{"formula": "gas-phase dissociative electron attachment e⁻ + AsMe2(NEtMe) → AsMe2⁻ + NEtMe", "xc": "B2GP-PLYP-D3(BJ)//ωB97X-D3(BJ)", "remark": "not checked against measurements", "thermochemical threshold energy at 0 K [eV]": 1.80}
{"formula": "otherwise H-saturated Si(110)", "case": "reaction C2H2(g) → C2H2* (addition to dangling bonds; one C atom bonds to each site) at two top atoms that face each other across a trough (bare Si and bare Si), slab model with a 1.25 nm² lateral cell", "xc": "RPBE//r²SCAN+rVV10", "remark": "not checked against measurements; its electronic state is in doubt", "adsorption energy before reaction (negative if bound) [eV]": 0.08}
{"formula": "Be/Ti co-doped zinc-blende AlN (8.33% Be and 8.33% Ti, as fractions of cation sites)", "case": "unstressed, disorder represented by a single Al40Be4Ti4N48 quasirandom cell", "xc": "r²SCAN+rVV10", "volume per cation site [Å³]": 20.68}
{"formula": "SiC", "sg": "P63mc", "case": "recoiling Si atom, 4H polytype, on one of the polytype's inequivalent sites, bonded to 4 C, 192-atom cell at 0 K, kicked about 3° off [000-1], 68° from pointing at a bonded neighbour, on a line that passes 0.2 Å from the C atom 3.1 Å ahead", "xc": "r²SCAN molecular dynamics", "greatest kinetic energy of any other atom (after a recoil of 81 eV) [eV]": 36.2, "greatest kinetic energy of any other atom (after a recoil of 88.7 eV) [eV]": 40.7}
{"formula": "the aqueous cleavage of the Zr-O bond of ZrF3-OSi(OH)3 (a cluster model of a silicate of Zr) by HF2⁻", "case": "3 further explicit waters, etchant at 1 mol/L, a path on which the metal first binds the new group", "xc": "LC-ωPBE-D3(BJ)/SMD//B3LYP-D4", "remark": "this method missed its lab check; includes the metal's uptake of water; the metal may hold too few waters; forms with a further bridge, which can be much lower, were left out", "Gibbs energy of the reactant complex relative to the separated reactants (25 °C) [kJ/mol]": -79.6, "Gibbs energy of the first transition state relative to the separated reactants (Zr-F forms and H transfer, 25 °C) [kJ/mol]": -43.4, "Gibbs energy of the first intermediate relative to the separated reactants (with the bond whole and a new group other than water on the metal, 25 °C) [kJ/mol]": -94.8, "Gibbs energy of the second transition state relative to the separated reactants (Zr-F forms and H transfer, 25 °C) [kJ/mol]": -52.0, "Gibbs energy of the second intermediate relative to the separated reactants (with the bond whole and a new group other than water on the metal, 25 °C) [kJ/mol]": -102.2, "Gibbs energy of the third intermediate relative to the separated reactants (with the bond whole and a new group other than water on the metal, 25 °C) [kJ/mol]": -110.1}
{"formula": "aqueous cleavage of the Ge-O bond of Ge(GeH3)3-OH (a cluster model of germanium) by HF2⁻", "case": "associative pathway, 3 additional explicit waters, etchant concentration 1 mol/L", "xc": "r²SCAN-D4/SMD//B3LYP-D4", "remark": "this method missed its lab check; no saddle was found, so a constrained structure stands in for it; in ωB97M-V/SMD it lies below a neighboring minimum, so is no barrier from that side", "Gibbs energy of the first transition state relative to the separated reactants (Ge-F forms, 25 °C) [kJ/mol]": 39.1}
{"formula": "bilayer of GaSe-type GaInS2 (S-In-Ga-S from the bottom) on GaSe in AbbA BaaB stacking", "case": "anion positions in capital letters, lowest plane first, strained to remove the lattice mismatch", "xc": "optB86b-vdW", "remark": "not checked against measurements", "valence band maximum relative to the vacuum above [eV]": -5.627, "conduction band minimum relative to the vacuum above [eV]": -4.506}
{"formula": "wurtzite AlN", "sg": "P63mc", "case": "Sr on Al's site, charge 0, spin 1/2, about Cs symmetry, nucleus: Al with 4 N at 1.87 to 1.90 Å, 3.19 Å from the atom with the most spin", "xc": "PBEsol on HSE06 geometries", "remark": "the isotropic part lacks core polarization", "isotropic ²⁷Al hyperfine coupling a [MHz]": 0.57, "axial ²⁷Al hyperfine coupling b (A∥ = a + 2b) [MHz]": 0.58}
{"formula": "single Ni impurity atom in glassy SiOₓ with x = 1.5", "case": "mean of per-cell minimum-energy sites", "xc": "HSE06 on r²SCAN geometries", "remark": "not checked against measurements; the glass is a bond-switching model", "transition level above valence band (0/-1) [eV]": 3.11}
{"formula": "zinc-blende GaP", "case": "arsenic-on-gallium substitution, spin-polarized, total moment 1 μB at charge state +1 and 0 μB at charge state 0", "xc": "HSE06", "remark": "such barriers missed their lab check, and real ones can be far lower", "classical capture barrier from the configuration-coordinate curves (electron capture at charge +1) [eV]": 1.21, "Marcus capture barrier (electron capture at charge +1) [eV]": 1.13, "classical capture barrier from the configuration-coordinate curves (hole capture at charge 0) [eV]": 1.93, "Marcus capture barrier (hole capture at charge 0) [eV]": 1.37}
{"formula": "HfZrO4 (hafnium zirconium oxide)", "sg": "Pc, no. 7", "case": "antimony-on-hafnium substitution, spin-polarized, total moment 0 μB at charge state +1 and 1 μB at charge state 0", "xc": "HISS", "remark": "one charge is never the lowest (negative U); the host also self-traps holes; such values missed their lab check", "vertical emission energy if radiative (hole capture at charge 0) [eV]": 2.62, "vertical photoionization energy (hole release from charge +1) [eV]": 6.13}
{"formula": "β-Si3N4", "sg": "P63/m", "case": "Hg on Si's site, charge -1, spin 1/2, about Cs symmetry, nucleus: N with 3 Si at 1.73 to 1.74 Å, 2.58 Å from the atom with the most spin", "xc": "HSE06", "isotropic ¹⁴N hyperfine coupling a [MHz]": 9.48, "axial ¹⁴N hyperfine coupling b (A∥ = a + 2b) [MHz]": 4.36, "quadrupole coupling eQVzz/h of ¹⁴N [MHz]": -1.89, "field-gradient asymmetry η": 0.16, "net spin on the atom (in its Voronoi cell) [electrons]": 0.077, "net s spin on the atom (in its PAW sphere) [electrons]": 0.004}
{"formula": "initially bare TiN(100), then modified (N replaced by 3 F: 8.4 per nm²)", "case": "recoil ejection of F from the surface, kick along the outward normal to the F atom, which has 1 F-Ti bond to the surface and is outermost, 0.71 nm² cell at 0 K", "xc": "r²SCAN molecular dynamics", "remark": "not checked against measurements; the fragment may still share charge with the slab where its flight was stopped", "outward kinetic energy left to the F once it has escaped (estimated after a recoil of 7.522 eV) [eV]": 0.17}
{"formula": "a Ga vacancy near the interface of SiO2 on GaN(1-100)", "case": "4.3 Å into the GaN from interface 2, at a site bonded to 4 N", "xc": "r2SCAN", "remark": "one site in one model; the same calculation in HSE06 missed its lab check", "transition level above valence band of GaN (0/-1) [eV]": 0.90, "transition level above valence band of GaN (-1/-2) [eV]": 1.38, "transition level above valence band of GaN (-2/-3) [eV]": 1.91}
{"formula": "zinc-blende BP", "sg": "F-43m, no. 216", "case": "erbium-on-boron substitution", "xc": "r2SCAN", "unpaired electrons outside 4f shells (charge +1)": 1, "unpaired electrons outside 4f shells (charge 0)": 0.0}
{"formula": "alpha-Al2O3", "case": "missing oxygen atom next to a gallium-on-aluminum substitution, charge -1, spin 1/2, about C1 symmetry, nucleus: Al with 5 O at 1.87 to 2.02 Å, 2.59 Å from the atom with the most spin", "xc": "PBEsol on HSE06 geometries", "remark": "the isotropic part lacks core polarization", "isotropic ²⁷Al hyperfine coupling a [MHz]": 612, "axial ²⁷Al hyperfine coupling b (A∥ = a + 2b) [MHz]": 21.5}
{"formula": "W(OH)2Cl3 + H2O → W(OH)3Cl2 + HCl (gas-phase protonolysis)", "xc": "PW6B95-D3(BJ)//ωB97X-D3(BJ)", "remark": "the same calculation in ωB97M-V missed its lab check on activation energies; the saddle lies below the separated products; strong spin-orbit coupling is left out", "activation enthalpy at 298 K (from separated reactants, doublet path) [kJ/mol]": 8.6}
{"formula": "bare tetragonal W2N(001), of the β-Mo2N type", "case": "etch step *W + *NH2 + HF(g) → *W-F + NH3(g) (HF turning NH2 into NH3; once the site has reacted with 2 HF), periodic surface cell, 1.46 nm² in area", "xc": "r²SCAN+rVV10", "remark": "the surface is metastable, as it has a lower form", "zero-point correction to the activation barrier (from the adsorbed state) [eV]": -0.07, "zero-point correction to the transition-state energy (relative to the separated reactants) [eV]": -0.01, "zero-point correction to the adsorption energy before reaction [eV]": 0.06, "zero-point correction to the reaction energy (from the separated reactants to the separated products) [eV]": 0.00}
{"formula": "Mn diffusion along the Σ7 (111) twist grain boundary in fcc Cu", "xc": "RPBE", "remark": "the same calculation in r2SCAN missed its lab check", "segregation energy from its most stable site in bulk Cu (negative if bound) [eV]": -0.02}
{"formula": "gaseous GaF3(OMe2)", "case": "name: (dimethyl ether)trifluorogallium", "xc": "binary-encounter-Bethe (BEB) theory on G0W0 levels//ωB97X-D3(BJ)", "remark": "this method missed its lab check", "peak total electron-impact ionization cross section [Å²]": 13.4}
{"formula": "CH2CO adsorbed on the Al/Ru termination of RuAl(110)", "xc": "rev-vdW-DF2", "remark": "this method missed its lab check on binding energies; some starts fell apart, so it may be short-lived", "harmonic free energy of adsorption at 10 Pa (200 °C) [eV]": -0.78, "harmonic free energy of adsorption at 10 Pa (300 °C) [eV]": -0.50, "harmonic free energy of adsorption at 10 Pa (400 °C) [eV]": -0.23}
{"formula": "zinc-blende ZnTe", "case": "arsenic-on-tellurium substitution, 1×10²⁰ cm⁻³ of defects in the -1 charge state, neglecting phonon-carrier scattering", "xc": "PBEsol (partly with r²SCAN force constants) + T-matrix and Boltzmann transport", "remark": "the same calculation in r2SCAN missed its lab check on dopants that give free carriers; the defect's scattering is probably a little low", "reduction of the lattice thermal conductivity at 300 K [%]": 10, "added thermal resistivity at 300 K [m K/kW]": 5.4}
{"formula": "gas-phase ligand exchange Ir(hfac)(CO)2 + Zn(C2H5)2 → Ir(C2H5)(CO)2 + Zn(C2H5)(hfac)", "case": "hfac: hexafluoroacetylacetonate", "xc": "ωB97X-D3(BJ)", "Ir-O distance (reacting bond in the first reactant) [Å]": 2.05, "Ir-O Mayer bond order (reacting bond in the first reactant)": 0.88, "Hirshfeld charge on the Ir in the first reactant [e]": 0.10, "Zn-C distance (reacting bond in the second reactant) [Å]": 1.96, "Zn-C Mayer bond order (reacting bond in the second reactant)": 0.97, "Hirshfeld charge on the Zn in the second reactant [e]": 0.48}
{"formula": "monoclinic HfO2(-111) hydroxylated to 2.3 bridged and 2.3 terminal OH groups/nm²", "case": "C atom (in C9H16HfN2; bonded to 2 H, N and Hf) of the adsorbed product of the step O-Hf(C5H5)(NMe2)2* + O → O-Hf(C5H5)(NMe2)(NMeCH2)* + OH (earlier: HfCp(NMe2)3 binds at O-H and loses NMe2 as HNMe2), adsorbed at a surface density of 0.76 × 10¹⁴ per cm²", "xc": "r²SCAN+rVV10", "remark": "the product may have lower forms", "bond length C-H [Å]": 1.08, "bond length C-N [Å]": 1.38, "bond length C-Hf [Å]": 2.51, "height above the adsorbate-free surface's top heavy atom [Å]": 1.1}
{"formula": "gaseous CrO2", "case": "name: chromium dioxide", "xc": "binary-encounter-Bethe (BEB) theory on G0W0 levels//ωB97X-D3(BJ)", "remark": "not checked against measurements", "electron-impact ionization rate coefficient (Maxwellian electrons, kT = 2 eV) [m³/s]": 1.4e-16, "electron-impact ionization rate coefficient (Maxwellian electrons, kT = 3 eV) [m³/s]": 1.3e-15, "electron-impact ionization rate coefficient (Maxwellian electrons, kT = 5 eV) [m³/s]": 8.6e-15, "electron-impact ionization rate coefficient (Maxwellian electrons, kT = 10 eV) [m³/s]": 4.5e-14}
{"formula": "Pt", "sg": "Fm-3m, no. 225", "case": "surface step with line direction [010] on the (100) plane, no reconstruction, monolayer-high, from the (401) vicinal surface with 7.8 Å wide terraces", "xc": "PBEsol", "remark": "such dipoles came out smaller than the few measured ones", "step dipole moment per period (positive if it lowers the work function) [D]": 0.193}
{"formula": "monoclinic (P21/c) HfO2 with Y on 6.25% of the cation sites and V on 6.25% of the cation sites", "case": "stress-free, one quasi-random Hf28Y2V2O64 cell", "xc": "r²SCAN+rVV10", "remark": "not checked against measurements", "energy relative to the polar Pca21 phase [meV per formula unit]": -35.7}
{"formula": "rhombohedral BaTiO3", "sg": "R3m", "case": "S on O's site, with the pure elements as reservoirs", "xc": "r²SCAN with HSE06 band edges", "remark": "not checked against measurements", "formation energy with Fermi level in mid gap [eV]": 4.26, "most stable charge with Fermi level in mid gap [e]": 0.00}
{"formula": "Al(CH3)F* dissociation to Al(CH3)* + F* at the (100) surface of rhodium", "xc": "harmonic transition-state theory on optB88-vdW//rev-vdW-DF2", "remark": "the same calculation in rev-vdW-DF2 missed its lab check on barriers", "log10 of the forward rate constant in s⁻¹ (200 °C)": 2.7, "log10 of the forward rate constant in s⁻¹ (300 °C)": 4.5, "log10 of the forward rate constant in s⁻¹ (400 °C)": 5.8, "log10 of the backward rate constant in s⁻¹ (300 °C, per site at unit coverages)": 10.7}
{"formula": "C-type La2O3", "case": "carbon-on-lanthanum substitution, 24d site, 6-fold O coordination, mean distance 2.45 Å", "xc": "HSE06", "distance from the C atom to its nearest neighbour, O (charge +1) [Å]": 1.28, "displacement of the C atom from the lattice site (charge +1) [Å]": 1.60, "distance from the C atom to its nearest neighbour, O (charge -1) [Å]": 1.30, "displacement of the C atom from the lattice site (charge -1) [Å]": 1.91}
{"formula": "zinc-blende SiGe", "case": "manganese-on-silicon substitution, an ordered alloy, charge +1, spin 1, about Td symmetry, nucleus: Si with 4 Ge at 2.40 Å, 6.8 Å from the atom with the most spin, mean of 12 alike", "xc": "r²SCAN on HSE06 geometries", "remark": "may be spin-contaminated; the isotropic part lacks core polarization", "isotropic ²⁹Si hyperfine coupling a [MHz]": -0.80, "axial ²⁹Si hyperfine coupling b (A∥ = a + 2b) [MHz]": 0.17}
{"formula": "RhSi", "sg": "Pnma", "case": "Re migration by the interstitial mechanism, axes b < a < c", "xc": "r2SCAN", "Bader charge of Re (at the transition state) [e]": -0.48, "magnetic moment of Re (at the transition state) [μB]": 0, "relaxation volume (at the transition state) [Å³]": 20.6, "shortest Re-Si distance (at the transition state) [Å]": 2.31, "shortest Re-Rh distance (at the transition state) [Å]": 2.50}